[TPSS] O5TaV (#107), pressure: 2 GPa: calculated VBM–CBM gap = 0.25 eV
[LDA (VWN)] S2Sn, nanosheet: calculated minimum vertical band gap = 1.645 eV